First-principles data

At the DFT-PBEsol level, neutral Ni_{Pt} in MgNiPt2 [P4/mmm, no. 123] (32-atom cell, from the pure elements) shows a formation energy of 0.82 eV.